Calculated properties

AgCoSe2 in C2/m / DFT-HSE06 / calculated bandgap energy: 0.58 eV
Ba<sub>2</sub>MgCdAu<sub>4</sub>Zn<sub>2</sub> in C222 / DFT-HSE06 / calculated bandgap energy: 0.00 eV